First-principles data

At the GGA-PBEsol level, Cd2ZnS2Se [P3m1] shows a lowest Γ-point phonon frequency excluding acoustic modes (imaginary reported as negative) of 35.59 cm^-1. According to vdW-DF-C09, SrCuSn [P6_3/mmc] (remark: doubtful: it relaxed to a cell whose proportions differ from the given one's by over 8%) has a lowest Γ-point phonon frequency excluding acoustic modes (imaginary reported as negative) of 69.31 cm^-1. According to rVV10, C8H12 [C2/c] (at 6 GPa) has a lowest Γ-point phonon frequency excluding acoustic modes (imaginary reported as negative) of 110.0 cm^-1. At the GGA-PBEsol level, WNi7 [P-6m2] shows a lowest Γ-point phonon frequency excluding acoustic modes (imaginary reported as negative) of 113.2 cm^-1. According to EAM (force field), FePt2Pd [Pmmm] has a lowest Γ-point phonon frequency excluding acoustic modes (imaginary reported as negative) of 71.81 cm^-1. At the DFT-LDA level, CO2 [Cmce] shows a lowest Γ-point phonon frequency excluding acoustic modes (imaginary reported as negative) of 90.88 cm^-1. At the PET-MAD-S 1.6 (machine-learned potential) level, Ga4NPSb2 [R3m] shows a lowest Γ-point phonon frequency excluding acoustic modes (imaginary reported as negative) of 36.96 cm^-1. According to GGA-PBEsol, Co3Al2B2 [Cmmm] has a lowest Γ-point phonon frequency excluding acoustic modes (imaginary reported as negative) of 119.8 cm^-1. According to MACE-MPA-0 (machine-learned potential), LiCa5Ag5Sn [Imm2] has a lowest Γ-point phonon frequency excluding acoustic modes (imaginary reported as negative) of 17.13 cm^-1. According to PET-OMat-S+D3(BJ) (machine-learned potential), LuLiSSe [C2/m] has a lowest Γ-point phonon frequency excluding acoustic modes (imaginary reported as negative) of 64.84 cm^-1. At the MACE-MPA-0 (machine-learned potential) level, ZrPdGe2 [P4/nmm] shows a lowest Γ-point phonon frequency excluding acoustic modes (imaginary reported as negative) of 84.71 cm^-1. According to GGA-PBEsol, In2LaPt [Cmcm] has a lowest Γ-point phonon frequency excluding acoustic modes (imaginary reported as negative) of 65.05 cm^-1. According to SevenNet-0 (machine-learned potential), BaLaBiZrO6 [R3] has a lowest Γ-point phonon frequency excluding acoustic modes (imaginary reported as negative) of 79.16 cm^-1. At the PET-OMat-S (machine-learned potential) level, LaZnNb2O7Cl [P4/mmm] shows a lowest Γ-point phonon frequency excluding acoustic modes (imaginary reported as negative) of -120.7 cm^-1. At the HSE06+D3(BJ) level, C28H20N2O4 [C2/c] shows a lowest Γ-point phonon frequency excluding acoustic modes (imaginary reported as negative) of 29.29 cm^-1. At the PET-OMat-S (machine-learned potential) level, Ag5Al2 [P-1] shows a lowest Γ-point phonon frequency excluding acoustic modes (imaginary reported as negative) of 64.72 cm^-1. At the MACE-MPA-0 (machine-learned potential) level, Ga2AlN2P [Imm2] shows a lowest Γ-point phonon frequency excluding acoustic modes (imaginary reported as negative) of 114.0 cm^-1. At the GGA-PBEsol level, Au2CdSiS4 [I-42m] shows a lowest Γ-point phonon frequency excluding acoustic modes (imaginary reported as negative) of -36.47 cm^-1. According to GFN1-xTB (tight binding), Pt8Pb [I4/mmm] has a lowest Γ-point phonon frequency excluding acoustic modes (imaginary reported as negative) of 52.81 cm^-1. According to GGA-PBEsol, CsErO2 [R-3m] has a lowest Γ-point phonon frequency excluding acoustic modes (imaginary reported as negative) of 47.94 cm^-1. According to PET-OMat-S (machine-learned potential), Nb2Ru5Ni [Pmmm] has a lowest Γ-point phonon frequency excluding acoustic modes (imaginary reported as negative) of 125.3 cm^-1. At the PET-MAD-S 1.6 (machine-learned potential) level, CaSr2PdO5 [Immm] shows a lowest Γ-point phonon frequency excluding acoustic modes (imaginary reported as negative) of -349.7 cm^-1. According to rigid-ion Morse (force field), Mg8SnSi3O16 [Pm] has a lowest Γ-point phonon frequency excluding acoustic modes (imaginary reported as negative) of 34.14 cm^-1. At the MACE-MPA-0 (machine-learned potential) level, UPd2Al3 [P6/mmm] (remark: not the ground state) shows a lowest Γ-point phonon frequency excluding acoustic modes (imaginary reported as negative) of 83.52 cm^-1.